DFT results

formula  case  method  E(anion//anion) − E(anion//neutral) [eV]
gaseous TeOF3  name: trifluorooxotellurium  ωB97M-V//ωB97X-D3(BJ)  -1.02